When a neutral vacant Al site (VAl) (5-fold site) in La2Zn4Al3Si [P-4m2] (40 atoms per supercell) is calculated with DFT-r2SCAN, the DOS within ~0.4 eV of EF is 0.307 states/eV per atom.
When CoNiCu3Al5 [P4mm] is calculated with HSEsol, the theoretical bandgap energy is 0.00 eV.
When Cd on the Mg site (CdMg) in MgAuBiTe3 [P21/m] (1 of 4 replaced) is calculated with MS0, the DOS within ~0.4 eV of EF is 0.226 states/eV per atom.
We ran rev-vdW-DF2 on the Sc2Pd2Sn(100) surface [P4/mbm] (7.5 Å thick film) (remark: doubtful: it includes the strain energy of another functional's geometry) and found that its surface energy is 1.54 J m-2.
When Bi2OS2 [C2/m] is calculated with DFT-r2SCAN, the average distance from Bi to its 3 nearest neighbors is 2.450 Å.
We ran TM on a neutral vacant Ir site (VIr) (site 2 of 2) in Ir3Pt [I4/mmm] (Pt-rich limit, 32-atom supercell) and found that its formation enthalpy is 1.70 eV.
When the (11-20) surface of BaYPt2P2 [P-3m1] (8.2 Å film) is calculated with r2SCAN+D3(BJ)-ATM+SOC, the surface energy is 1.34 J m-2.
When Pt on the Ag site (PtAg) in Y4AgIn [P4/mmm] (1 of 4 replaced) is calculated with r2SCAN+SOC, the substitutional energy is -1.91 eV.
We ran N12 on the (110) surface of GdCu2In [Fm-3m] (4.6 Å film) (remark: doubtful: it includes the strain energy of another functional's geometry) and found that its surface energy is 1.11 J m-2.
We ran HISS on the La2CoSi(11-20) surface [R3m] (4.0 Å thick film) and found that its theoretical bandgap energy is 0.00 eV.
We ran vdW-DF2 on a slab model of the (100) surface of BaMnFeP2 (ca. 8 Å thick) and found that its theoretical bandgap energy is 0.00 eV.
We ran BEEF-vdW on a neutral vacant As site (VAs) in SrCaMgPAs [Cmc21] (60 atoms per supercell) and found that its theoretical largest eigenvalue gap in the neighborhood of the Fermi level is 0.905 eV and its theoretical highest occupied to lowest unoccupied eigenvalue gap is 0.000 eV.
When Ti on the Fe site (TiFe) (12-fold site) in epsilon-Fe5Al8 (1 of 10 replaced) is calculated with HSE03, the DOS within ~0.4 eV of EF is 0.300 states/eV per atom, the spin polarization near the Fermi level is -13.16 %, the cell spin magnetic moment is 21.69 Bohr magnetons and the largest local magnetic moment (spin contribution) is 2.964 Bohr magnetons.
We ran r2SCAN+SOC on a neutral Al vacancy (next to 3 Al, 4 Pt and 3 Ru) in Ru3Pt4NiAl4 [Cm] (36-atom cell) and found that its DOS within ~0.4 eV of EF is 0.708 states/eV per atom.
We ran DFT-HSE06 on Cu on the Si site (CuSi) in ilmenite-type magnesium metasilicate (1 of 8 replaced) (remark: doubtful: it includes the strain energy of another functional's geometry) and found that its substitutional energy is 9.47 eV.
When the BaMgO2(100) surface [P4/nmm] (5.9 Å thick film) is calculated with PBEsol+D3 (remark: doubtful: it includes the strain energy of another functional's geometry), the surface energy is 1.21 J m-2.
We ran DFT-PBEsol on S on the Cl site (SCl) in caesium silver indium chloride [I4/mmm] (1 of 18 replaced) and found that its substitutional energy is 2.64 eV.
When a neutral Ge-on-Pt antisite (5-fold site) in La2Pt3AgGe4 [P-4m2] (30-atom cell, from the pure elements) is calculated with OFR2 (remark: doubtful: it includes the strain energy of another functional's geometry), the formation enthalpy is 1.58 eV.
We ran DFT-r2SCAN on neutral interstitial Pt (Pt_i) in Y4PtGa3 [P1] (32 atoms per supercell) and found that its DOS within ~0.4 eV of EF is 0.689 states/eV per atom.
When Ge on the Pt site (GePt) in Pt2Sn3 [P63/mmc] (doped with 6.25% germanium) is calculated with r2SCAN+SOC, the DOS within ~0.4 eV of EF is 0.311 states/eV per atom.
When a neutral vacant Cu site (VCu) in BaCuGa3 [I4mm] (25-atom supercell, referenced to the pure elements) is calculated with DFT-PBEsol, the formation enthalpy is 0.87 eV.
When Sr3PbTe4 [P4/mmm] is calculated with r2SCAN+rVV10, the average volume per atom is 36.4 Å³ per atom.
We ran PET-OMat-S+D3(BJ) (machine-learned potential) on Fe on the Ga site (FeGa) (site 1 of 2) in ordered In0.25Ga0.5Al0.25As [Pmm2] (1 of 8 replaced) and found that its substitutional energy is 1.61 eV.
We ran TM on the ordered Ga0.8Al0.2P0.6As0.4(11-20) surface [R3m] (3.9 Å thick film) and found that its ionization potential (IP) is 5.58 eV.